DFT results

* 4H-SiC in P6₃mc, Be substituting for Si, 4H polytype, charge 0, spin 1, on the hexagonal site of Si, about Cs symmetry, nucleus: Si with 4 C at 1.87 to 1.90 Å, 1.87 Å from the atom with the most spin, mean of 2 alike, the lower in isotropic coupling's size of 2 such: HSE06 integrated spin magnetization in the atom's Voronoi volume 0.007 electrons, N_s↑ − N_s↓ in the atom's PAW sphere -0.002 electrons, integrated p spin density inside the atomic PAW sphere -0.002 electrons, N_d↑ − N_d↓ in the atom's PAW sphere 0.009 electrons